DFT results

DFT (r2SCAN) gives TmTaGe (space group #129) an energy of formation of -0.70 eV per atom.

r²SCAN+rVV10 gives BaLa5Bi6 (space group C2/m) a calculated band gap of 0.00 eV.

Boltzmann equation in r²SCAN+U, with Ta's mass set to 92.9 predicts that Cu₂Ta₂O₇ (space group #2) (temperature: 300, grain: 50, mass of: Ta, mass: 92.9) (remark: without scattering by spins) has a mean lattice thermal conductivity at 300 K by the Boltzmann equation in r2SCAN+U, with one element's mass changed of 2.21 W/(m K), a lattice thermal conductivity in its best direction at 300 K by the Boltzmann equation in r2SCAN+U, with one element's mass changed of 3.09 W/(m K), a lattice thermal conductivity in its worst direction at 300 K by the Boltzmann equation in r2SCAN+U, with one element's mass changed of 1.62 W/(m K), a ratio of the best direction's lattice thermal conductivity to the worst's at 300 K by the Boltzmann equation in r2SCAN+U, with one element's mass changed of 1.91, a mean lattice thermal conductivity with one isotope of each element at 300 K by the Boltzmann equation in r2SCAN+U, with one element's mass changed of 2.21 W/(m K) and a lattice thermal conductivity along a at 300 K by the Boltzmann equation in r2SCAN+U, with one element's mass changed of 2.88 W/(m K).

AMSET without the carriers' screening of phonons (r²SCAN's bands fitted to HSE06's, with spin-orbit coupling) gives MgZn₂Se₃ (space group #9) a share of polar phonons in the pure crystal's scattering of electrons at 600 K of 97 %, a ratio of the best axis's peak power factor with electrons at 600 K by AMSET to the worst axis's at that doping of 1.0, a peak power factor with electrons at 600 K by AMSET along the best axis of 3.9 μW/(cm K²), a conductivity with 10¹⁹ electrons per cm³ at 600 K by AMSET of 125 S/cm and a mobility with 10¹⁹ electrons per cm³ at 600 K by AMSET of 78 cm²/(V s).